First-principles data

Formula, Symmetry, System, Method, Remark, Result
Ba2WO5, "Pnma, No. 62", "Mo incorporated on the W sublattice (MoW), 1 out of 4", r2SCAN, -, a 7.421 Å; unit-cell edge length b 5.743 Å; c-axis lattice parameter 11.51 Å; avg. dopant–NN distance (6 neighbors) 1.949 Å; change in average atomic volume -0.091 %
Zr3W3C5, "Cm, No. 8", "Hf incorporated on the Zr sublattice (HfZr) (site 1 of 2), with 16.7% hafnium", r2SCAN, -, a 5.522 Å; unit-cell edge length b 9.527 Å; c-axis lattice parameter 5.548 Å; avg. dopant–NN distance (5 neighbors) 2.256 Å; change in average atomic volume -0.479 %
GeBi2Sb2Te7, "P-3m1, No. 164", "Br incorporated on the Te sublattice (BrTe) (next to 3 Sb), 1 out of 21", PBEsol, doubtful: it includes the strain energy of another functional's geometry, ΔE_sub -0.16 eV
stibnite Sb2S3, "Pnma, No. 62", "vanadium incorporated on the Sb sublattice (3-fold site), with 12.5% vanadium", rVV10, -, calculated occupied-unoccupied gap 0.000 eV